Computed values

Within DFT (PBEsol), V3B4 [Immm, #71] (P = 6 GPa) is found to have a density of states N(E) averaged over approximately EF ± 0.2 eV of 0.393 states/eV per atom.
BaYCu2Ga2 [P-3m1, #164] was studied in vdW-DF3-opt2, where its density of states N(E) averaged over approximately EF ± 0.2 eV equals 0.737 states/eV per atom.
Within DFT (PBEsol), LuGa2Al2 [I4/mmm, #139] (+2% isotropic strain within the (001) plane) is found to have a density of states N(E) averaged over approximately EF ± 0.2 eV of 0.434 states/eV per atom and a direction-averaged in-plane stress σip (positive for tension) of 2.533 GPa.
Within MS2, Pb2BiTaO6 [P4/mmm, #123] is found to have a density of states N(E) averaged over approximately EF ± 0.2 eV of 0.179 states/eV per atom.